monoclinic HfO2(-111) after chlorination, with terminal and bridging Cl densities of 2.3 and 6.9 per nm², recoil ejection of O from the surface, kick 25° from the outward normal at a random open azimuth to the O atom, which has 3 O-Hf bonds to the surface and lies 2.20 Å below the highest atom, 1.31 nm² cell at 0 K, one trajectory after a recoil of 11.75 eV by r²SCAN molecular dynamics => vertical rise Δz of O at 70.94 fs 3.52 Å, vertical rise Δz of O at 87.39 fs 4.05 Å, vertical rise Δz of O at 104.11 fs 4.57 Å